{"compound": "V_O–Cl complex near the a-HfO2/a-SiO2 interface", "system": "a-HfO2 side of interface 1, d = 5.5 Å", "method": "HISS", "remark": "one site in one model; shallow levels aren't counted; includes a wider rearrangement of the stack; its depth differs with its charge", "preferred charge state for a Fermi level at the valence band top of amorphous HfO2 [e]": 3, "q(EF = E_CBM), a-HfO2 [e]": -1}